We ran MACE-MPA-0 (machine-learned potential) on CrPt6Al [#123] and found that its volume is 15 Å³/atom.
When Ni2PtAl3 [#156] (+0.5% equibiaxial strain in (10-10)) is calculated with DFT-HSE06, the calculated band gap is 0.0 eV.
When BaZrV2O8 [P-3m1] is calculated with PET-OMat-S (machine-learned potential), the elastic constant C44 is 27.22 GPa, the Poisson's ratio (Hill average) is 0.311, the longitudinal speed of sound in a polycrystal is 5.218 km/s, the transverse speed of sound in a polycrystal is 2.730 km/s and the elastic Debye temperature is 350.5 K.
When FePtNi4 [C2/m] is calculated with OFR2, the density of states within about 0.2 eV of the Fermi level is 0.760 states/eV per atom, the spin polarisation near the Fermi level is -56.74 % and the largest spin moment on one atom is 2.931 μB.
When ZrSn5N8 [R-3m] is calculated with DFT-r2SCAN, the calculated band gap is 1.1 eV.
When Ca6Cr2O [#225] is calculated with DFT-r2SCAN (remark: not the ground state), the volume is 28 Å³/atom.
When AlGeTe3 [#162] is calculated with rMS-RPBEl, the electron effective mass is 0.28 m_e.
We ran DFT-r2SCAN on C3Se8 [#2] (under 1 GPa pressure) and found that its calculated smallest direct gap is 1.386 eV.